crystal, symmetry, case, functional, calculated energy band gap [eV]
Ru2IrAg, Pmmm, -, PBEsol, 0.00
Mg3ZnS4, R-3m, on the lattice of Mg3ZnSe4, HSE06, 2.49